Computed values

| Crystal | Case | Method | Average Born effective charge of Ho [e] | Average Born effective charge of Hf [e] | Average Born effective charge of O [e] |
|---|---|---|---|---|---|
| tetragonal (P42/nmc) HfO2 with Ho on 6.25% of the cation sites and compensating vacancies on 1.56% of the O sites | stress-free, one quasi-random Hf30Ho2O63 cell | r2SCAN+rVV10 | 3.98 | 5.25 | -2.63 |